DFT results

am-InGaZnO4, Ga atom (bonded to 5 O; to 6 O without the defect; 2.32 Å from the defect) at an O vacancy holding two H (charge 0; as two H on metals; the missing O was bonded to 2 In, 1 Ga and 1 Zn; nearest metals In at 2.1 Å, Zn at 2.2 Å, Ga at 2.3 Å, In at 2.6 Å and Zn at 3.0 Å) / LAK on r2SCAN geometries (remark: such values missed their lab check; a learned potential made the glass) / ⁷¹Ga NMR quadrupolar coupling parameter C_Q: 21.0 MHz
a-HfO2 (6.7 OH/nm²), tetrakis(dimethylamido)hafnium adsorbed on a full inhibitor layer of butylamine (bound by BuNH2 + OH* → C4H10N* + H2O; 4.2 per nm²), 1.19 nm² supercell, gas pressure 10 Pa / transition-state theory on ωB97M-V//r2SCAN+rVV10 (remark: not checked against measurements; one patch of a glass that a learned potential made; with estimated vibrations) / base-10 logarithm of the equilibrium fractional coverage of the intact adsorbate at 250 °C, without reactions: -7.9
a-SiO2 (4.1 OH/nm²), reaction [C5H9O2]* + MoCl5 → Cl* + [C5H9O2]MoCl4 at a full inhibitor layer of pivalic acid (bound by tBuCOOH + OH* → C5H9O2* + H2O; 2.8 per nm²), less one molecule per cell,, cell footprint 1.45 nm² / rev-vdW-DF2//r2SCAN+rVV10 (remark: not checked against measurements; a higher saddle may lie on the way; an unconfirmed saddle; one patch of a glass that a learned potential made; the slab has a lower form) / transition-state energy referenced to the reactants at infinite separation: 1.44 eV / activation barrier relative to the adsorbed state: 2.31 eV
a-In–Ga–Zn–O with cation ratio In:Ga:Zn = 1:1:2, Ga atom (bonded to 4 O; 1.94 Å from the defect) at an O vacancy (charge +2; the missing O was bonded to 2 Ga and 1 Zn; nearest metals Ga at 1.7 Å, Zn at 1.9 Å, Ga at 1.9 Å, Zn at 3.3 Å and In at 3.3 Å) / HSE06 on r2SCAN geometries (remark: such values missed their lab check; a learned potential made the glass; the structure isn't a minimum in HSE06; includes a lasting rearrangement of the glass) / ⁷¹Ga NMR quadrupolar coupling parameter C_Q: 12.7 MHz
diamond cubic silicon, F interstitial complexed with a C interstitial, charge 0, Cs symmetry, atom: the defect's C, with 3 Si as neighbours / r2SCAN meta-GGA / largest wavenumber from the one-atom partial Hessian (rest of the lattice frozen): 809 cm-1 / middle principal Einstein frequency of the atom with the rest of the lattice held fixed: 753 cm-1 / lowest vibrational wavenumber from the single-atom partial Hessian (all other atoms frozen): 324 cm-1
Ru(0001) (clean surface), reaction HfCl4 → HfCl3* + Cl* at a full inhibitor layer of thiophene (bound by thiophene → C4H4S*; 2.5 per nm²), cell footprint 1.57 nm² / rev-vdW-DF2//r2SCAN+rVV10 (remark: not checked against measurements) / final-state energy with products adsorbed, relative to reactants at infinite separation: -0.86 eV
4H-silicon carbide, substitutional Au on the Si site, lowest-energy structure taken separately for each charge / HSE06 hybrid DFT (remark: not checked against measurements) / formation energy relative to the unstrained crystal at -1.5% hydrostatic volume strain, charge -1, Fermi energy at the valence band edge: 205 meV / formation energy relative to the unstrained crystal at +1.5% hydrostatic volume strain, charge -1, Fermi energy at the valence band edge: -200 meV / change in defect formation energy at -2% biaxial strain in the (001) plane for charge state -1, with the Fermi level at the VBM: 236 meV / change in defect formation energy at +2% biaxial strain in the (001) plane for charge state -1, with the Fermi level at the VBM: -434 meV / ΔE_form (-1% strain, uniaxial stress ∥ [100], q = -1, EF at VBM, most stable orientation): -6 meV / ΔE_form (+1% strain, uniaxial stress ∥ [100], q = -1, EF at VBM, most stable orientation): -106 meV
Mo(110) (clean surface), reaction MoO2Cl2 → MoOCl* + O* + Cl* (in which further bonds part too), cell footprint 1.12 nm² / rev-vdW-DF2//r2SCAN+rVV10 (remark: r2SCAN+rVV10 missed its lab check on barriers; a higher saddle may lie on the way; a lower path may exist; a structure isn't fully relaxed; other bonds change too) / transition-state energy referenced to the reactants at infinite separation: -4.64 eV / largest barrier from any local minimum along the path: 0.09 eV
β-Si3N4(0001) with mixed OH/NH termination (6.0 and 6.0 groups per nm², respectively), reaction Ru(tmm)(CO)3 → Ru(tmm)(CO)2* + CO (Ru(tmm)(CO)3 = tricarbonyl(trimethylenemethane)ruthenium) at a full inhibitor layer of bis(dimethylamino)dimethylsilane (bound by SiMe2(NMe2)2 + H* → SiC4H12N* + C2H7N; 2.0 per nm²), less one molecule per cell,, 1.50 nm² supercell, gas pressure 10 Pa / transition-state theory on HSE06-D3(BJ)//r2SCAN+rVV10 (remark: not checked against measurements; the reference layer relaxed to a lower form; the slab has a lower form; with estimated vibrations) / activation energy for reaction out of the adsorbed state from the Arrhenius equation at 250 °C: 1.74 eV / log10 k_fwd (k_fwd in s⁻¹, adsorbed reactant) at 250 °C: -3.1 / lg(k_rev/s⁻¹), T = 250 °C: 9.6 / log10 of the probability of reaction per gas-surface collision at 250 °C: -14.1
hexagonal gallium(III) nitride, Ag interstitial / DD-RSH-CAM + a hydrogenic model with r2SCAN's band mass (remark: a lower state may be missing; less sure for a partly filled d or f shell; this method missed its lab check) / ε(+1/0) − Ev: 3.61 eV / Ec − ε(+1/0): 0.03 eV
reactant complex of the gas-phase reaction HfCp2Cl2 + SiH3OH → Hf(OSiH3)Cp2Cl + HCl, singlet; second reactant: a molecular model of a lone silanol, in its smallest model; surface modeled: silica / PBE0-D3(BJ)//ωB97X-D3(BJ) (remark: not checked against measurements) / H(298 K) − ΣH(free reactants, 298 K): -29.4 kJ mol⁻¹
magnesia (space group Fm-3m), substitutional Hf on the Mg site, lowest-energy structure taken separately for each charge / r2SCAN meta-GGA (remark: the supercell may bias an open shell's anisotropy; not checked against measurements) / (dE_f/dε_∥)_min over orientations, (001) biaxial strain, tension positive, q = 0: -156 meV/% / maximum dE_f/dε over defect orientations for biaxial tensile strain in the (001) plane, charge state 0: -141 meV/% / minimum ∂E_form/∂ε over orientations, uniaxial tension along [110] with lateral relaxation, charge state 0: -120 meV/% / strain derivative of the defect formation energy for uniaxial stress along [110] (tensile strain positive), charge state 0, maximum over defect orientations: -29 meV/%
non-crystalline Ga-Zn oxide of metal composition Ga:Zn = 1:1, Ga atom (neighbours O at 1.84, 1.90 and 1.91 Å; nearest metal Zn at 2.74 Å; 1.82 Å from the defect) with the most spin in its sphere at an O vacancy (charge +1; the missing O was bonded to 2 Ga and 1 Zn; nearest metals Zn at 1.5 Å, Ga at 1.8 Å, Ga at 3.0 Å, Ga at 3.1 Å and Ga at 3.3 Å) / HSE06 on r2SCAN geometries (remark: not checked against measurements; a learned potential made the glass; this method's Ga and In couplings were 30 to 70% too small in two measured radicals; the isotropic part lacks core polarization; this form is never the stable one in HSE06) / a_iso for ⁶⁹Ga: 2324 MHz / ⁶⁹Ga hyperfine tensor eigenvalue closest to zero: 2257 MHz / principal ⁶⁹Ga hyperfine coupling constant of intermediate magnitude: 2259 MHz / ⁶⁹Ga hyperfine coupling Azz (largest-magnitude principal value): 2457 MHz
the reaction BHCl2* → BCl2* + H* on Rh(211) / RPBE//rev-vdW-DF2 / forward activation barrier from the adsorbed reactant: 0.14 eV / saddle-point energy with respect to the gaseous reactant: -0.96 eV
WF5 adsorbed on W(110) / r2SCAN+rVV10//rev-vdW-DF2 (remark: the same calculation in rev-vdW-DF2 missed its lab check on binding energies) / G_ads (harmonic), 10 Pa, 200 °C: -2.83 eV / G_ads (harmonic), 10 Pa, 300 °C: -2.52 eV / G_ads (harmonic), 10 Pa, 400 °C: -2.21 eV